Simulation summary

With r2SCAN+D3(BJ), we obtain for ruthenium tetroxide (RuO₄) (C2/c) (1.5 GPa) (remark: without LO-TO splitting) a highest phonon wavenumber at q = 0 (without LO–TO splitting) of 995 cm⁻¹.
With DFT-r2SCAN, we obtain for FeB-type TiSi (Pnma) (+0.5% biaxial strain in the (001) plane) (remark: without LO-TO splitting) a highest phonon wavenumber at q = 0 (without LO–TO splitting) of 457 cm⁻¹.
With MACE-MPA-0 (machine-learned potential), we obtain for Li₂Cu (P4/mmm) (remark: without LO-TO splitting) a highest phonon wavenumber at q = 0 (without LO–TO splitting) of 341 cm⁻¹.
With r2SCAN+D3(BJ)-ATM, we obtain for anti-K2NiF4-type Ca₄Bi₂O (+1.5% shear, axes [100] and [001]) (remark: without LO-TO splitting) a highest phonon wavenumber at q = 0 (without LO–TO splitting) of 328 cm⁻¹.